{"formula": "Ti(N(CH3)2)2(HCl)(NH2)Cl adsorbed on N/Ti-terminated TiN(100)", "xc": "rev-vdW-DF2", "remark": "this method missed its lab check", "formation energy (against Ti(s), CH4(g), NH3(g), HCl(g) and H2(g)) [eV]": -2.82}
{"formula": "gaseous In(SiH3)2⁺", "case": "cation of: bis(silyl)indium", "xc": "ωB97M-V//ωB97X-D3(BJ)", "ground-state spin multiplicity": 1}
{"formula": "amorphous 2:1:2 indium-gallium-zinc oxide", "case": "O atom (bonded to 2 Ga and 2 Zn; 3.29 Å from the defect) at interstitial H (charge -1; as a hydroxyl; nearest metals Zn at 2.5 Å, In at 2.6 Å, Ga at 2.6 Å, Zn at 2.6 Å and Zn at 2.7 Å)", "xc": "HSE06 on r²SCAN geometries", "remark": "such values missed their lab check; a learned potential made the glass; it may ionize in a larger cell; metals trap two of the electrons, and in HSE06 such forms are almost never as stable as charge +1", "quadrupole coupling C_Q of ¹⁷O [MHz]": 4.04}
{"formula": "atomic H adsorbed on hydroxylated α-Al2O3(0001), with 15.3 bridging OH per nm²", "case": "0.73 adsorbates per nm²", "xc": "r²SCAN+rVV10", "shortest nonbonded distance from adsorbate H to surface O [Å]": 1.98}
{"formula": "wurtzite AlN with 12.5% Mg and 12.5% Zr on the cation sublattice", "case": "zero stress, single Al36Mg6Zr6N48 SQS, monodomain state", "xc": "HSE06 hybrid DFT", "remark": "not checked against measurements", "elastic constant C11 [GPa]": 331, "elastic constant C12 [GPa]": 144, "elastic constant C13 [GPa]": 121, "elastic constant C33 [GPa]": 244, "elastic constant C44 [GPa]": 107}
{"formula": "amorphous 2:3:1 indium-gallium-zinc oxide", "case": "O atom (bonded to 3 In at 2.05 to 2.13 Å), quenched, defect-free, sample ID 2", "xc": "r2SCAN meta-GGA", "remark": "such values missed their lab check; a learned potential made the glass", "quadrupole coupling C_Q of ¹⁷O [MHz]": -4.09, "field-gradient asymmetry η": 0.81}
{"formula": "cubic aluminium arsenide", "case": "V_Al defect, energetically preferred configuration in each charge state", "xc": "DD-r²SCAN", "remark": "the spin is unsure; not checked against measurements", "transition level above valence band (0/-1) [eV]": 0.85, "pressure coefficient of the transition level's height above the valence band (0/-1) [meV/GPa]": -11, "pressure coefficient of the transition level's depth below the conduction band (0/-1) [meV/GPa]": -7}
{"formula": "clean a-HfO2", "case": "etch step HCl(g) → Cl (on 1 Hf) + H (on 1 O) (HCl splitting its H-Cl bond, starting over Hf and O), 1.19 nm² supercell", "xc": "ωB97M-V//r²SCAN+rVV10", "remark": "not checked against measurements; one patch of a glass that a learned potential made", "adsorption energy before reaction (negative if bound) [eV]": -0.39, "reaction energy (from the separated reactants to the product) [eV]": -2.25}
{"formula": "hexagonal gallium(III) nitride", "case": "Ti_i defect, energetically preferred configuration in each charge state", "xc": "r2SCAN meta-GGA", "remark": "not checked against measurements", "lowest principal value of the elastic dipole (positive if it expands the crystal) (charge +3, Fermi level at the valence band top) [eV]": 14.0, "middle principal value of the elastic dipole (positive if it expands the crystal) (charge +3, Fermi level at the valence band top) [eV]": 24.6, "highest principal value of the elastic dipole (positive if it expands the crystal) (charge +3, Fermi level at the valence band top) [eV]": 24.8}
{"formula": "the gas-phase reaction CuI → Cu + I", "xc": "optB88-vdW//PBE0-D3(BJ)", "remark": "not checked against measurements", "reaction enthalpy at 298 K [kJ/mol]": 263.0}
{"formula": "α-quartz SiO2(0001) slab at a geminal hydroxyl coverage of 9.7 OH/nm²", "case": "etch step (*O)2SiF2 + H2S(g) → (*O)SiF2(SH) + *OH (H2S breaking the Si-O back bond), cell area 1.44 nm²", "xc": "HSE06-D3(BJ)//r²SCAN+rVV10 with a ωB97M-V cluster correction", "remark": "r2SCAN+rVV10 missed its lab check on barriers; a higher saddle may lie on the way", "activation barrier (from the adsorbed state) [eV]": 2.25, "transition-state energy (relative to the separated reactants) [eV]": 1.75, "reverse barrier [eV]": 1.32}
{"formula": "amorphous 1:1:4 indium-gallium-zinc oxide", "case": "Zn atom (neighbours O at 1.87, 1.88, 2.07 and 2.21 Å; nearest metal Zn at 2.88 Å; 2.3 Å from the defect) at an O vacancy (charge +2; the missing O was bonded to 1 Ga and 3 Zn; nearest metals Zn at 1.8 Å, Zn at 2.3 Å, Zn at 2.3 Å, Ga at 2.3 Å and Ga at 3.2 Å)", "xc": "r2SCAN meta-GGA", "remark": "not checked against measurements; a learned potential made the glass; includes a lasting rearrangement of the glass; without the cell's charged background, about 0.2 eV higher per unit of positive charge; with the core hole its sign may differ", "initial-state Zn 1s binding-energy shift (relative to its element's mean in the defect-free film) [eV]": -0.05, "initial-state Zn 1s binding-energy shift (relative to the same atom without the defect) [eV]": -1.17}
{"formula": "isolated slab with 8 metal-atom layers built from bulk P21/c Hf0.5Zr0.5O2 in the (011) orientation", "case": "alternating Hf/Zr planes, under -3% in-plane biaxial strain, no adsorbates", "xc": "r²SCAN on r²SCAN+rVV10 geometries", "remark": "not checked against measurements", "surface energy (mean of both faces, relative to the equally strained crystal) [J/m2]": 1.63, "energy relative to the bulk monoclinic (P21/c) phase without strain [meV per cation]": 530.0, "energy of the equally strained crystal that it was cut from relative to the bulk monoclinic (P21/c) phase without strain [meV per cation]": 81.1, "magnitude of the difference between its faces' vacuum levels [eV]": 0.09}
{"formula": "excess nitrogen atom in a-TiSi", "case": "in one cell, at the highest saddle of the easiest endless path, with nearby atoms Ti 1.93, Si 1.95, Si 2.01, Ti 2.02, Ti 2.04 Å away", "xc": "r2SCAN meta-GGA", "remark": "a learned potential made the glass", "Bader charge of N [e]": -1.91, "rough partial volume of N [Å³]": 8.9, "largest displacement of a host atom (one of Ti) [Å]": 0.47}
{"formula": "gaseous IrF2(NH2)", "case": "name: amidodifluoroiridium", "xc": "ωB97M-V//ωB97X-D3(BJ)", "Ir 5d share of the orbital emptied by vertical ionization [%]": 80, "F 2p share of the orbital emptied by vertical ionization [%]": 19, "root-mean-square radius of the orbital emptied by vertical ionization [Å]": 1.2}
{"formula": "amorphous 5:1:6 indium-gallium-zinc oxide", "case": "O atom (bonded to 1 In, 1 Ga and 2 Zn at 1.84 to 2.38 Å), quenched, defect-free, sample ID 1", "xc": "LAK on r²SCAN geometries", "remark": "such values missed their lab check; a learned potential made the glass", "quadrupole coupling C_Q of ¹⁷O [MHz]": -3.50}
{"formula": "amorphous 1:3:6 indium-gallium-zinc oxide", "case": "Zn atom (bonded to 4 O; to 3 O without the defect; 3.68 Å from the defect) at interstitial H (charge +1; as a hydroxyl; nearest metals Ga at 2.4 Å, Zn at 2.4 Å, Zn at 2.6 Å, Ga at 3.2 Å and Zn at 3.4 Å)", "xc": "r2SCAN meta-GGA", "remark": "not checked against measurements; a learned potential made the glass; without the cell's charged background, about 0.2 eV higher per unit of positive charge; with the core hole its sign may differ", "initial-state Zn 1s binding-energy shift (relative to its element's mean in the defect-free film) [eV]": -0.04, "initial-state Zn 1s binding-energy shift (relative to the same atom without the defect) [eV]": -0.29}
{"formula": "amorphous 3:1:1 indium-gallium-zinc oxide", "case": "O atom (bonded to 2 In, 1 Ga and 1 Zn; 2.83 Å from the defect) at an O vacancy holding one H (charge +1; as H on metal; the missing O was bonded to 3 In; nearest metals In at 2.1 Å, In at 2.1 Å, In at 2.1 Å, Ga at 3.5 Å and In at 3.8 Å)", "xc": "r2SCAN meta-GGA", "remark": "not checked against measurements; a learned potential made the glass; without the cell's charged background, about 0.2 eV higher per unit of positive charge; with the core hole its sign may differ", "initial-state O 1s binding-energy shift (relative to its element's mean in the defect-free film) [eV]": 0.35, "initial-state O 1s binding-energy shift (relative to the same atom without the defect) [eV]": -0.08}
{"formula": "B20 PtAl", "sg": "P2_13", "case": "monocrystalline with (110) top facet, current flow in the plane of that facet and normal to [001], zero surface specularity", "xc": "r²SCAN + a Boltzmann size-effect model", "remark": "not checked against measurements; its bulk resistivity comes from a calculation that missed its lab check; leaves out conduction by topological surface states", "square-wire resistivity at 295 K (5 nm wide) [μΩ cm]": 104, "square-wire resistivity at 295 K (10 nm wide) [μΩ cm]": 63.0, "square-wire resistivity at 295 K (20 nm wide) [μΩ cm]": 42.0}
{"formula": "Si2CN4 (silicon carbodiimide nitride)", "sg": "Aea2", "case": "O_N defect, lattice site of multiplicity 8 and Wyckoff letter b, bonded to 1 C, bond lengths averaging 1.21 Å", "xc": "r²SCAN with HSE06 band edges", "remark": "this method missed its lab check on levels", "zero phonon line (electron capture at charge +1) [eV]": 3.08, "relaxation energy (electron capture at charge +1) [eV]": 2.62, "mean phonon energy (electron capture at charge +1) [meV]": 45, "lower bound on the Huang Rhys factor (electron capture at charge +1)": 58.2, "classical barrier to nonradiative capture (electron capture at charge +1) [eV]": 0.02}
{"formula": "amorphous SiCN:H dielectric whose H atomic fraction is 39% (represented by Si36N22C28H54)", "case": "one CH4 molecule, TS at the bottleneck of a single cell, center 1.97 Å from the nearest atom of the guest-free glass, closest contact d(H···H) = 1.70 Å", "xc": "r²SCAN+rVV10", "remark": "the glass is a bond-switching model", "harmonic wavenumber of the guest with the glass held still (highest mode) [cm-1]": 3280, "harmonic wavenumber of the guest with the glass held still (2nd highest mode) [cm-1]": 3150, "harmonic wavenumber of the guest with the glass held still (3rd highest mode) [cm-1]": 3130, "harmonic wavenumber of the guest with the glass held still (4th highest mode) [cm-1]": 3020, "harmonic wavenumber of the guest with the glass held still (5th highest mode) [cm-1]": 1560, "harmonic wavenumber of the guest with the glass held still (6th highest mode) [cm-1]": 1550}
{"formula": "H elimination from cyclo[CH2CH2CHCHCH]* on Ru(0001) to give CpH* + H*", "xc": "r²SCAN+rVV10//rev-vdW-DF2", "remark": "the same calculation in rev-vdW-DF2 missed its lab check", "activation barrier from the adsorbed reactant [eV]": 0.32}
{"formula": "amorphous In-Ga-Zn oxide (In:Ga:Zn = 4:1:1)", "case": "O atom (bonded to 3 In at 2.03 to 2.12 Å), defect-free, quenched sample 4", "xc": "r²SCAN with semicore states", "remark": "such values missed their lab check; a learned potential made the glass", "quadrupole coupling C_Q of ¹⁷O [MHz]": 4.22}
{"formula": "gas-phase dissociation AlH(NHMe) → Al(NHMe) + H", "xc": "CCSD(T)//ωB97X-D3(BJ)", "remark": "not checked against measurements", "bond dissociation energy at 0 K [eV]": 1.77}